Calculated properties

r2SCAN+D4 predicts that cesium calcium hydride (CsCaH3) in Pm-3m (-1% biaxial strain in the (111) plane) has a reciprocal of the direction-averaged inverse hole effective mass of 0.884 m_0, a strain energy E_s of 0.736 meV per atom and an average in-plane stress (σ_xx + σ_yy)/2 (tensile > 0) of -0.620 GPa.
PBEsol gives Ge2 N8 Si3 Sn1 in Pm (+3.6% biaxial strain in the (001) plane, other dimensions held) (remark: doubtful) a reciprocal of the direction-averaged inverse hole effective mass of 1.254 m_0 and a strain energy E_s of 33.92 meV per atom.